Computed values

When P at the Se position (P_Se) (next to 1 Bi and 2 Sb) in monoclinic Bi3Sb3Se2Te7 (space group Cm) (1 in 6) is calculated with HSE06+D3(BJ), the substitutional energy is 1.30 eV.
When As at the Te position (As_Te) (site 1 of 2) in trigonal Hf5S2Se6Te2 (space group P3m1) (1 in 6) is calculated with MS-PBEl (remark: doubtful: it includes the strain energy of another functional's geometry), the substitutional energy is 1.04 eV.
We ran r2SCAN+rVV10 on Sn at the Ti position (Sn_Ti) in rhombohedral TiGaF6 (space group R-3) (1 in 4) (remark: doubtful: the run may have ended in a false, metastable or unconverged electronic or spin state) and found that its substitutional energy is 4.10 eV.
When Ag at the In position (Ag_In) (site 1 of 2) in tetragonal Au4In3Sb (space group I4/mmm) (1 in 12) is calculated with DFT-HSE06 (remark: doubtful: it includes the strain energy of another functional's geometry), the substitutional energy is 0.78 eV.
When P substituting for In in AgInTe2 (space group I-42d) (1 in 8) is calculated with DFT (LDA) (remark: doubtful: it includes the strain energy of another functional's geometry), the substitutional energy is 2.17 eV.
We ran DFT-PBEsol on In at the Ga position (In_Ga) (site 2 of 2) in monoclinic Ga3Al4BN8 (space group Cm) (1 in 12) (remark: doubtful: the cell isn't fully relaxed) and found that its substitutional energy is 1.96 eV.
We ran DFT-PBEsol on Al at the B position (Al_B) (site 5 of 5) in kurgantaite SrCaH2B5O10Cl (1 in 10) and found that its substitutional energy is 0.21 eV.
We ran SevenNet-0 (machine-learned potential) on Hf substituting for Nb in Ta2NbMo5 (space group I4/mmm) (1 in 4) and found that its substitutional energy is 0.09 eV.
When P at the Bi position (P_Bi) in orthorhombic Ba5Sn2Bi (space group Fmmm) (1 in 4) is calculated with PET-OMAD-S (machine-learned potential), the substitutional energy is 0.54 eV.
When Fe at the Co position (Fe_Co) in tetragonal NbVCo2 (space group P4/mmm) (1 in 16) is calculated with DFT-PBEsol (remark: doubtful), the substitutional energy is -0.16 eV.
When Zr at the Sc position (Zr_Sc) in orthorhombic ScSCl (space group Pmmn) (1 in 8) is calculated with HSE06+D3(BJ) (remark: doubtful: it includes the strain energy of another functional's geometry), the substitutional energy is 1.84 eV.
We ran MACE-MPA-0 (machine-learned potential) on Al at the Pt position (Al_Pt) (next to 11 Cu and 1 Pt) in monoclinic Pt3Cu8 (space group C2/m) (1 in 9) and found that its substitutional energy is -0.62 eV.